Computed values

double perovskite Ca3WO6(010)/monoclinic La2Si2O7(011) interface by r²SCAN+rVV10 -> ideal work of separation (W_sep) 1.49 J/m^2, shortest nearest-neighbour distance across the interface 2.26 angstrom, dipole potential step across the interface 2.80 eV
cubic CsBr(110)/cuprite Cu2O(110) interface by r²SCAN+rVV10 -> shortest nearest-neighbour distance across the interface 2.29 angstrom
Ti4Mn2O [No. 227], partner: Mg(0001) by r²SCAN+rVV10 -> r2SCAN+rVV10 work of adhesion W_ad with Mg(0001) 2.51 J/m^2
hexagonal GaN(10-10) on SiO2(001) [P4_12_12] by r²SCAN+rVV10 with HSE06 band edges -> barrier height for holes going from GaN to SiO2 1.65 eV, barrier height for electrons going from SiO2 to GaN -2.71 eV [expt.: the interface of GaN with SiO2: valence band offset 2.4 eV (GaN's edge is the higher, ALD film, XPS), conduction band offset 3.6 eV (SiO2's edge is the higher, MBE film, in situ XPS/UPS)]
monoclinic Ni3Sn4(100)/orthorhombic Sb2S3(101) interface by r²SCAN+rVV10 -> shortest nearest-neighbour distance across the interface 2.15 angstrom, dipole potential step across the interface -1.10 eV
monolayer Mo0.75W0.25Se2 stacked on monolayer MoSe2 by r²SCAN+rVV10 with HSE06 band edges (remark: this method failed a lab check: barrier for holes) -> barrier height for holes going from MoSe2 to Mo0.75W0.25Se2 -0.102 eV
bcc Ta(100) contact on cubic BaTe(100) by r²SCAN+rVV10 with HSE06 band edges (remark: this method failed a lab check: a barrier's change between two metals on one substrate) -> n-type Schottky barrier 0.116 eV, p-type Schottky barrier 1.93 eV
Y5Ge3 in contact with Ge(001) by r²SCAN with HSE06 band edges -> n-type Schottky barrier 0.324 eV, p-type Schottky barrier 0.328 eV
Si0.46875Ge0.53125/Si0.78125Ge0.21875 on Ge(001) by HSE06 with spin–orbit coupling -> barrier height for electrons going from Si0.46875Ge0.53125 to Si0.78125Ge0.21875 -0.282 eV, barrier height for holes going from Si0.46875Ge0.53125 to Si0.78125Ge0.21875 0.140 eV, theoretical energy gap of Si0.46875Ge0.53125 0.681 eV, theoretical energy gap of Si0.78125Ge0.21875 0.539 eV
P42/mnm MgF2(101) on Pmc21 InGaN2(110) [wurtzite (10-10)] by r²SCAN+rVV10 -> ideal work of separation (W_sep) 0.665 J/m^2, shortest nearest-neighbour distance across the interface 2.04 angstrom, dipole potential step across the interface 0.168 eV
Pnma SrY2O4(001) on Fm-3m RbH(110) by r²SCAN+rVV10 -> ideal work of separation (W_sep) 0.671 J/m^2, shortest nearest-neighbour distance across the interface 2.27 angstrom, dipole potential step across the interface 1.26 eV
In0.375Ga0.625As0.875Sb0.125/AlAs0.375Sb0.625 on InP(001) by HSE06 with spin–orbit coupling -> barrier height for electrons going from In0.375Ga0.625As0.875Sb0.125 to AlAs0.375Sb0.625 0.845 eV, barrier height for holes going from In0.375Ga0.625As0.875Sb0.125 to AlAs0.375Sb0.625 0.0667 eV, theoretical energy gap of In0.375Ga0.625As0.875Sb0.125 0.502 eV, theoretical energy gap of AlAs0.375Sb0.625 1.41 eV